DFT results

| crystal | symmetry | case | theory | result |
|---|---|---|---|---|
| Ag3Ir5S9 | R-3 | - | DFT-HSE06 | static dielectric constant κ 11.0 |
| NaLuF4 | P3 | pair: Lu Na | a learned potential | lowest two-atom swap energy from a machine-learned potential (MLIP-relaxed cells, no DFT relaxation) 0.61 eV; lowest alternative site-ordering energy with the crystal as zero, by MLIP on cells optimised with the MLIP and not DFT (smallest cells, or any cell when clearly below zero) 0.0 meV per atom |
| BaHgGeTe4 | Ama2 | - | DFT-r2SCAN | K0 24 GPa |
| MnSn(BO3)2 | R-3 | - | r2SCAN+U | G-modulus 73 GPa; Young's modulus 189 GPa |